First-principles data

Q: What does HSE06 hybrid DFT give for NaAlH3 (space group Imm2)?
A: The calculated E$_g$ (direct) is 3.85 eV and the calculated band gap with SOC is 3.17 eV.

Task: estimate the r2SCAN meta-GGA result for rhombohedral BaNiIrGa (space group R3m).
Answer: density of states at the Fermi energy including spin-orbit interaction 0.90 per eV per atom

Q: What does r2SCAN meta-GGA give for triclinic GaAl$_2$B$_{28}$ (space group P1)?
A: The elastic tensor component C$_{11}$ is 369 GPa, the elastic tensor component C$_{12}$ is 80.0 GPa, the elastic tensor component C$_{13}$ is 87.5 GPa, the elastic tensor component C$_{22}$ is 378 GPa, the elastic tensor component C$_{23}$ is 71.3 GPa and the elastic tensor component C$_{33}$ is 456 GPa.

Task: estimate the r2SCAN shifted to the HSE06 gap result for monoclinic LiScOS (space group P2$_1$/c).
Answer: refractive index nearly perpendicular to (100) at a wavelength of 589 nm 2.16, refractive index n$_b$ at 589 nm 2.24 and refractive index at 4° from [001] at a wavelength of 589 nm 2.25

Task: estimate the r2SCAN+rVV10 shifted to the HSE06 gap result for monoclinic C$_8$H$_{22}$N$_2$O$_7$ (space group P2$_1$).
Answer: refractive index n$_b$ at 589 nm 1.53, refractive index at 31° from [001] at a wavelength of 589 nm 1.58 and refractive index at 589 nm in a direction 44° from the a axis 1.60

Q: What does r2SCAN meta-GGA give for BaYIn (space group P4/nmm)?
A: The partial DOS of Ba 5d states at E$_F$ per eV and Ba atom is 0.086, the partial DOS of Y 4d states at E$_F$ per eV and Y atom is 0.42, the partial DOS of In 5s states at E$_F$ per eV and In atom is 0.002 and the partial DOS of In 5p states at E$_F$ per eV and In atom is 0.14.

Q: What does r2SCAN meta-GGA give for Ce2Pd2Cd (space group P4/mbm)?
A: The E$_f$ is -0.72 eV/atom.

Q: What does r2SCAN meta-GGA give for monoclinic Ca$_2$YAu$_6$ (space group C2/m)?
A: The calculated E$_g$ is 0.00 eV.